F6SrTi (R-3m) / LDA / elastic constant C13 50.39 GPa / elastic constant C33 191.2 GPa / elastic constant C44 28.43 GPa / Poisson's ratio (Hill average) 0.325 / longitudinal speed of sound in a polycrystal 5.789 km/s / transverse speed of sound in a polycrystal 2.949 km/s
SrCaMg4Al4N8 (P1), +0.75% biaxial strain in the (001) plane / vdW-DF2 / volume 12.9 Å³ per atom
GaBr2 (Cm) / HSE / mean electron effective mass 0.70 electron masses
AgRhSe2 (R-3m), cell parameters taken from NaRhSe2 / GGA-PBEsol / theoretical band gap 0.00 eV
Ga3Ni12Os (P4/mmm) / MACE-MPA-0 (machine-learned potential) / formation energy -0.19 eV per atom
BaCF2MnO3 (P63/m), AFM, alternating (0001) planes / HSE / net magnetic moment 0.00 μB per atom
Cu2Ge2U (I4/mmm) / r²SCAN+SOC / net magnetic moment 0.52 μB per atom [lab value: saturation moment per atom 0.176 μB]
CoFeTiV (F-43m), biaxially strained by +1.6% in the (001) plane / TPSS / net magnetic moment 0.46 μB per atom